Task: estimate the r²SCAN+rVV10 result for the reaction HfCp(NMe2)3 → C11H22HfN3* + H* (by C-H scission; HfCp(NMe2)3 = (cyclopentadienyl)tris(dimethylamido)hafnium) at a full inhibitor layer of 1,2,4-triazole (bound by triazole → C2H3N3*; 3.8 per nm²) on bare ruthenium(0001) (slab cell with a surface area of 1.57 nm²).
Answer: Bader charge on the reacting Ru atom in the transition state 0.09 e, Bader charge on the reacting C atom in the transition state 0.33 e and Bader charge on the reacting H atom in the transition state -0.16 e